Calculated properties

Within DFT (PBE), a 2D form of HfZrSeS3 (remark: doubtful: it includes the strain energy of another functional's geometry) is found to have an energy of formation of -1.50 eV per atom.